First-principles data

α-cristobalite SiO2(101) with 4.9 single silanols per nm², band of the torsion of OH bonded to Si (mixed with the bend of OH bonded to Hf; one mode per cell) at the reacting site after the step O-Hf(C5H5)(NMe2)(OH)* + H2O → O-Hf(C5H5)(OH)2* + HNMe2 (earlier: HfCp(NMe2)3 binds at O-H and loses NMe2 as HNMe2, then H2O replaces the grafted group's NMe2 with OH, releasing HNMe2), 1.6 nm² cell; r2SCAN+rVV10 (remark: the product may have lower forms); share of the named motion in the band: 52 %